Calculated properties

ωB97M-V/C-PCM//B3LYP-D4 predicts that the aqueous reaction Si(OH)3-NHSiH3 + HF + H3PO4 (Si–N cleavage, silicon nitride cluster model) (3 extra explicit H2O, [preassociated etchant] = 1 M, associative mechanism) (remark: this method missed its lab check; in ωB97M-V/SMD it lies below a neighboring minimum, so is no barrier from that side) has a G_rel(TS2) at 25 °C (Si–N bond rupture, isolated reactants = 0) of -6.0 kJ/mol. ωB97M-V/SMD//B3LYP-D4 gives the aqueous cleavage of the Hf-O bond of Hf(OH)3-OHf(OH)3 (a cluster model of HfO2) by acetic acid (3 further explicit waters, etchant at 1 mol/L, a path on which the metal first binds the new group) (remark: this method missed its lab check; in ωB97M-V/SMD it lies below a neighboring minimum, so is no barrier from that side; includes the metal's uptake of water; the metal may hold too few waters; forms with a further bridge, which can be much lower, were left out) a free energy of the hydrogen-transfer transition state TS2 with respect to the isolated reactants at 25 °C of -108.8 kJ/mol. PBE0-D3(BJ)/SMD//B3LYP-D4 predicts that aqueous F⁻ attack on cluster-modeled low-k organosilicate (SiF3-CH3) with Si-C bond rupture (no further explicit waters, etchant at 1 mol/L, associative path) (remark: this method missed its lab check; no saddle was found, so a constrained structure stands in for it; with so few waters the separated reactants lie too high, so the etchant seems too reactive) has a Gibbs energy of the second transition state relative to the separated reactants (Si-C breaks, 25 °C) of 169.3 kJ/mol. PBE0-D3(BJ)/SMD//B3LYP-D4 predicts that the aqueous cleavage of the Ge-O bond of GeH(GeH3)2-OH (a cluster model of germanium) by F⁻ (with 3 extra explicit water molecules and 1 M etchant, via an associative route) (remark: this method missed its lab check; in ωB97M-V/SMD it lies below a neighboring minimum, so is no barrier from that side) has a free energy of the hydrogen-transfer transition state TS2 with respect to the isolated reactants at 25 °C of 71.5 kJ/mol. LC-ωPBE-D3(BJ)/SMD//B3LYP-D4 predicts that the aqueous cleavage of the Ge-O bond of GeH2(GeH3)-OH (a cluster model of germanium) by HF with H3O⁺ (3 extra explicit H2O, [preassociated etchant] = 1 M, associative mechanism) (remark: this method missed its lab check; no saddle was found, so a constrained structure stands in for it) has a G_rel(TS2) at 25 °C (Ge–O bond rupture, isolated reactants = 0) of 14.3 kJ/mol. LC-ωPBE-D3(BJ)/SMD//B3LYP-D4 gives Si-H bond cleavage in SiH(SiH3)2-H (Si cluster model) by aqueous NH3 (3 extra explicit H2O, [etchant] = 1 M, direct route, no adduct) (remark: this method missed its lab check; in ωB97M-V/SMD it lies below a neighboring minimum, so is no barrier from that side) a free energy of the hydrogen-transfer transition state TS2 with respect to the isolated reactants at 25 °C of 150.3 kJ/mol. ωB97M-V/C-PCM//B3LYP-D4 predicts that the aqueous cleavage of the Si-O bond of Si(OH)3-OSO2OH (a cluster model of SiO2 in sulfuric acid) by H3PO4 (3 further explicit waters, etchant at 1 mol/L, associative path) (remark: this method missed its lab check; in ωB97M-V/SMD it lies below a neighboring minimum, so is no barrier from that side) has a free-energy change from the separated reactants to the second transition state (Si–O bond scission accompanied by hydrogen transfer) at 25 °C of 6.1 kJ/mol. r2SCAN-D4/SMD//B3LYP-D4 gives the aqueous cleavage of the Sb-O bond of Sb(OH)2-OSb(OH)2 (a cluster model of the native oxide of a III-V compound of Sb) by HF with H3O⁺ (3 extra explicit H2O, [preassociated etchant] = 1 M, associative mechanism) (remark: this method missed its lab check; in ωB97M-V/SMD it lies below a neighboring minimum, so is no barrier from that side) a free energy of the hydrogen-transfer transition state TS2 with respect to the isolated reactants at 25 °C of -15.4 kJ/mol.